DFT results

| Formula | System | Functional | Remark | Result |
|---|---|---|---|---|
| β-Si3N4(0001) termination carrying 6.0 NH2 + 6.0 NH per nm² | N atom (in H4HfN2; bonded to 2 H and Hf; one of 2 alike) of the adsorbed product of the step N-H* + N-Hf(NH2)3* → (N)2Hf(NH2)2* + NH3 (earlier: HfCl4 binds at N-H and loses Cl as HCl, then NH3 replaces the grafted group's Cl with NH2, releasing HCl (three times)), 0.67 nm⁻² coverage | r2SCAN ΔSCF on r2SCAN+rVV10 geometries | its lab check passed, but had no case like this; the product may have lower forms | BE(N 1s) relative to E_vac of the surface prior to adsorption (single-line experimental calibration) 401.39 eV; N 1s chemical shift referenced to the substrate's own N 1s line 0.97 eV; initial-state contribution to the N 1s core-level shift relative to the substrate peak 0.19 eV; relaxation contribution to the N 1s chemical shift with respect to the substrate peak 0.78 eV |
| amorphous SiO2 with 4.1 OH per nm² | N atom (in a molecule with no bond to the surface; bonded to H, C and N; donating an H bond to O) of intact adsorbed 1,2,4-triazole, coverage 0.69 per nm² | HSE06 ΔSCF on r2SCAN+rVV10 geometries | its lab check passed, but had no case like this; one small patch, and a learned potential made the glass; the surface is metastable, as it has a lower form | BE(N 1s) relative to E_vac of the surface prior to adsorption (single-line experimental calibration) 407.44 eV |
| bare Ru(0001) | N atom (bonded to 3 Ru of the surface) of adsorbed atomic N, coverage 0.99 per nm² | RPBE ΔSCF on r2SCAN+rVV10 geometries | - | nitrogen 1s electron binding energy below the Fermi level after calibration against a single experimental peak 397.09 eV |